Compound & Symmetry & Case & Method & Result \\
\hline
orthorhombic Ba$_{2}$ScBiSn$_{2}$O$_{9}$ & Cmmm, orthorhombic & lattice parameters set to Ba$_{2}$ScBiPb$_{2}$O$_{9}$ values & PBEsol & onset energy of strong light absorption (abs. coeff. 10/μm) 2.614 eV; power reflection coefficient at 589 nm 23.22 %; n at 589 nm 2.860; extinction coefficient at 589 nm 0.010; n at 193 nm 1.798; extinction coefficient at 193 nm 1.006 \\
rhombohedral Ga$_{6}$AsP$_{5}$ & R3, rhombohedral & - & r2SCAN & cell volume per atom 21 A^3/atom \\